{"formula": "Al7BN8", "sg": "Cm", "case": "cerium replacing aluminum, ordered-alloy cell, site 4b, N coordination number 4, mean interatomic distance to these N atoms 1.90 Å", "xc": "DD-RSH-CAM", "dNN(Ce–N) at q = -1 [Å]": 2.25, "Ce off-site displacement, q = -1 [Å]": 0.28, "dNN(Ce–N) at q = -2 [Å]": 2.26, "Ce off-site displacement, q = -2 [Å]": 0.29}